formula  space group  theory  elastic constant (C11) [GPa]  elastic constant (C12) [GPa]  elastic constant (C13) [GPa]  elastic constant (C22) [GPa]  elastic constant (C23) [GPa]  elastic constant (C33) [GPa]
manganese zinc germanide Mn2Zn6Ge  #12  r2SCAN  145  65.1  64.0  136  55.3  134